First-principles data

## InSn2Sb (space group I-42d)
r²SCAN+rVV10 results
remark: metallic, and in good metals electrons carry most of the heat
bulk over shear modulus: 2.01
longitudinal sound speed: 3.54 km/s
transverse sound speed: 1.94 km/s
mean sound speed: 2.16 km/s
Debye temperature: 196 K
minimum lattice thermal conductivity: 0.38 W/(m K)

## Sn₃CrSe₆ (space group R3)
r²SCAN+rVV10 results
remark: metallic, and in good metals electrons carry most of the heat
bulk over shear modulus: 3.03
longitudinal sound speed: 3.80 km/s
transverse sound speed: 1.82 km/s
mean sound speed: 2.05 km/s
Debye temperature: 207 K
minimum lattice thermal conductivity: 0.48 W/(m K)

## PbC₁₂N₄H₁₀Cl₂ (space group P1̄)
r²SCAN+rVV10 results
bulk over shear modulus: 2.11
longitudinal sound speed: 3.05 km/s
transverse sound speed: 1.64 km/s
mean sound speed: 1.83 km/s
Debye temperature: 236 K
minimum lattice thermal conductivity: 0.66 W/(m K)

## CaCdGe (space group P-62m)
r²SCAN results
remark: metallic, and in good metals electrons carry most of the heat
bulk over shear modulus: 1.35
longitudinal sound speed: 4.53 km/s
transverse sound speed: 2.77 km/s
mean sound speed: 3.05 km/s
Debye temperature: 320 K
minimum lattice thermal conductivity: 0.69 W/(m K)

## Ti₃SbN (space group Cmcm)
r²SCAN results
remark: metallic, and in good metals electrons carry most of the heat
bulk over shear modulus: 2.44
longitudinal sound speed: 6.13 km/s
transverse sound speed: 3.16 km/s
mean sound speed: 3.54 km/s
Debye temperature: 429 K
minimum lattice thermal conductivity: 1.1 W/(m K)

## C₁₀H₁₀Ag₃N₃O₁₂S₂ (space group Pc)
r²SCAN+rVV10 results
bulk over shear modulus: 2.99
longitudinal sound speed: 3.73 km/s
transverse sound speed: 1.79 km/s
mean sound speed: 2.02 km/s
Debye temperature: 274 K
minimum lattice thermal conductivity: 0.85 W/(m K)

## Au₈AgMn₂ (space group C2/m)
r²SCAN results
remark: metallic, and in good metals electrons carry most of the heat
bulk over shear modulus: 4.55
longitudinal sound speed: 3.32 km/s
transverse sound speed: 1.37 km/s
mean sound speed: 1.55 km/s
Debye temperature: 179 K
minimum lattice thermal conductivity: 0.51 W/(m K)

## CaIrGe (space group P4/nmm)
r²SCAN results
remark: metallic, and in good metals electrons carry most of the heat
bulk over shear modulus: 1.58
longitudinal sound speed: 4.24 km/s
transverse sound speed: 2.48 km/s
mean sound speed: 2.75 km/s
Debye temperature: 301 K
minimum lattice thermal conductivity: 0.69 W/(m K)

## AuBa₂N (space group R3̄m)
r²SCAN+rVV10 results
bulk over shear modulus: 2.30
longitudinal sound speed: 3.05 km/s
transverse sound speed: 1.60 km/s
mean sound speed: 1.79 km/s
Debye temperature: 176 K
minimum lattice thermal conductivity: 0.38 W/(m K)

## Pt₂RhCr (space group P4/mmm)
r²SCAN results
remark: metallic, and in good metals electrons carry most of the heat
bulk over shear modulus: 1.91
longitudinal sound speed: 5.04 km/s
transverse sound speed: 2.80 km/s
mean sound speed: 3.12 km/s
Debye temperature: 382 K
minimum lattice thermal conductivity: 1.0 W/(m K)

## AuPtCaSr (space group Amm2)
r²SCAN results
remark: metallic, and in good metals electrons carry most of the heat
bulk over shear modulus: 2.23
longitudinal sound speed: 3.26 km/s
transverse sound speed: 1.72 km/s
mean sound speed: 1.93 km/s
Debye temperature: 194 K
minimum lattice thermal conductivity: 0.43 W/(m K)

## SnAlCuSe₄ (space group I4̄)
r²SCAN+rVV10 results
bulk over shear modulus: 1.78
longitudinal sound speed: 3.83 km/s
transverse sound speed: 2.17 km/s
mean sound speed: 2.41 km/s
Debye temperature: 247 K
minimum lattice thermal conductivity: 0.54 W/(m K)

## In₂AuEu (space group Cmcm)
r²SCAN results
remark: metallic, and in good metals electrons carry most of the heat
bulk over shear modulus: 1.96
longitudinal sound speed: 3.24 km/s
transverse sound speed: 1.79 km/s
mean sound speed: 1.99 km/s
Debye temperature: 204 K
minimum lattice thermal conductivity: 0.45 W/(m K)

## Sr₅BaO₆ (space group C2/m)
r²SCAN results
bulk over shear modulus: 1.65
longitudinal sound speed: 5.57 km/s
transverse sound speed: 3.23 km/s
mean sound speed: 3.58 km/s
Debye temperature: 408 K
minimum lattice thermal conductivity: 0.98 W/(m K)

## NiV₂O₁₀P₂ (space group P2₁/c)
r²SCAN+U results
bulk over shear modulus: 1.78
longitudinal sound speed: 7.13 km/s
transverse sound speed: 4.04 km/s
mean sound speed: 4.49 km/s
Debye temperature: 596 K
minimum lattice thermal conductivity: 1.7 W/(m K)

## Mn₇Y₄Ge₆ (space group Im3̄m)
r²SCAN results
remark: metallic, and in good metals electrons carry most of the heat
bulk over shear modulus: 1.39
longitudinal sound speed: 5.05 km/s
transverse sound speed: 3.06 km/s
mean sound speed: 3.38 km/s
Debye temperature: 382 K
minimum lattice thermal conductivity: 0.90 W/(m K)

## Pt₄Ti₂HfSb₄ (space group I4̄2m)
r²SCAN results
bulk over shear modulus: 2.58
longitudinal sound speed: 4.33 km/s
transverse sound speed: 2.19 km/s
mean sound speed: 2.45 km/s
Debye temperature: 261 K
minimum lattice thermal conductivity: 0.62 W/(m K)

## AgCsPSe₃ (space group P2₁/c)
r²SCAN+rVV10 results
bulk over shear modulus: 2.50
longitudinal sound speed: 2.50 km/s
transverse sound speed: 1.28 km/s
mean sound speed: 1.43 km/s
Debye temperature: 138 K
minimum lattice thermal conductivity: 0.29 W/(m K)

## CoK₂P₄O₁₂ (space group Cc)
r²SCAN+U results
bulk over shear modulus: 1.55
longitudinal sound speed: 5.08 km/s
transverse sound speed: 2.99 km/s
mean sound speed: 3.31 km/s
Debye temperature: 412 K
minimum lattice thermal conductivity: 1.1 W/(m K)

## WCrMg₂O₆ (space group P1)
r²SCAN+U results
bulk over shear modulus: 1.95
longitudinal sound speed: 7.35 km/s
transverse sound speed: 4.06 km/s
mean sound speed: 4.52 km/s
Debye temperature: 618 K
minimum lattice thermal conductivity: 1.8 W/(m K)

## AlPSe₄ (space group C2/c)
r²SCAN+rVV10 results
bulk over shear modulus: 1.96
longitudinal sound speed: 2.57 km/s
transverse sound speed: 1.41 km/s
mean sound speed: 1.58 km/s
Debye temperature: 154 K
minimum lattice thermal conductivity: 0.33 W/(m K)

## Ruddlesden-Popper ZrBa₂S₄
r²SCAN+rVV10 results
bulk over shear modulus: 1.95
longitudinal sound speed: 4.99 km/s
transverse sound speed: 2.75 km/s
mean sound speed: 3.07 km/s
Debye temperature: 302 K
minimum lattice thermal conductivity: 0.64 W/(m K)

## SrMgAu4Al2 (space group R-3m)
r²SCAN results
remark: metallic, and in good metals electrons carry most of the heat
bulk over shear modulus: 2.47
longitudinal sound speed: 3.50 km/s
transverse sound speed: 1.79 km/s
mean sound speed: 2.01 km/s
Debye temperature: 220 K
minimum lattice thermal conductivity: 0.53 W/(m K)

## CrSO₄·3H₂O (space group Cc)
r²SCAN+U results
bulk over shear modulus: 2.39
longitudinal sound speed: 5.19 km/s
transverse sound speed: 2.69 km/s
mean sound speed: 3.01 km/s
Debye temperature: 426 K
minimum lattice thermal conductivity: 1.3 W/(m K)

## C₁₀H₂₄AlN₃ (space group P1̄)
r²SCAN+rVV10 results
bulk over shear modulus: 2.13
longitudinal sound speed: 4.01 km/s
transverse sound speed: 2.15 km/s
mean sound speed: 2.40 km/s
Debye temperature: 361 K
minimum lattice thermal conductivity: 1.2 W/(m K)

## PdBaAs (space group P2₁3)
r²SCAN+rVV10 results
remark: metallic, and in good metals electrons carry most of the heat
bulk over shear modulus: 3.37
longitudinal sound speed: 3.72 km/s
transverse sound speed: 1.72 km/s
mean sound speed: 1.93 km/s
Debye temperature: 195 K
minimum lattice thermal conductivity: 0.46 W/(m K)

## anti-CdCl2-type Cs₂O
r²SCAN+rVV10 results
bulk over shear modulus: 2.29
longitudinal sound speed: 2.16 km/s
transverse sound speed: 1.13 km/s
mean sound speed: 1.27 km/s
Debye temperature: 119 K
minimum lattice thermal conductivity: 0.25 W/(m K)

## C2H6NiO6 (space group P21/c)
r²SCAN+U+rVV10 results
bulk over shear modulus: 2.32
longitudinal sound speed: 4.99 km/s
transverse sound speed: 2.61 km/s
mean sound speed: 2.92 km/s
Debye temperature: 419 K
minimum lattice thermal conductivity: 1.3 W/(m K)

## NiCa₂Sr (space group C2/m)
r²SCAN results
remark: metallic, and in good metals electrons carry most of the heat
bulk over shear modulus: 1.92
longitudinal sound speed: 3.57 km/s
transverse sound speed: 1.98 km/s
mean sound speed: 2.20 km/s
Debye temperature: 203 K
minimum lattice thermal conductivity: 0.40 W/(m K)

## VMoPt4 (space group Pmmm)
r²SCAN results
remark: metallic, and in good metals electrons carry most of the heat
bulk over shear modulus: 2.00
longitudinal sound speed: 5.10 km/s
transverse sound speed: 2.79 km/s
mean sound speed: 3.11 km/s
Debye temperature: 377 K
minimum lattice thermal conductivity: 0.98 W/(m K)

## La₂TeS₂ (space group P3̄m1)
r²SCAN+rVV10 results
bulk over shear modulus: 2.34
longitudinal sound speed: 4.23 km/s
transverse sound speed: 2.21 km/s
mean sound speed: 2.47 km/s
Debye temperature: 236 K
minimum lattice thermal conductivity: 0.50 W/(m K)

## Sn₂CrSr₃O₉ (space group C2/m)
r²SCAN+U results
bulk over shear modulus: 1.74
longitudinal sound speed: 7.04 km/s
transverse sound speed: 4.01 km/s
mean sound speed: 4.46 km/s
Debye temperature: 570 K
minimum lattice thermal conductivity: 1.5 W/(m K)